Computed values

r2SCAN ΔSCF on r2SCAN+rVV10 geometries run on adsorbate-free Ir(111), surface Ir atom (bonded to H and 9 Ir; 0.1 Å above the adsorbate-free surface's top heavy atom) beside the adsorbed product of the step H2O → OH* + H* (H2O dissociates at a bond to H), at a coverage of 0.98/nm² (remark: the product may have lower forms) finished: Ir 4f7/2 binding energy (referenced to the Fermi level, calibrated to one measured line) = 60.54 eV, Ir 4f7/2 relative binding energy (substrate line set to zero) = -0.26 eV, Ir 4f7/2 core-level shift excluding final-state screening, relative to the same line of the substrate = -0.46 eV, final-state relaxation term in BE(Ir 4f7/2) − BE(substrate Ir 4f7/2) = 0.20 eV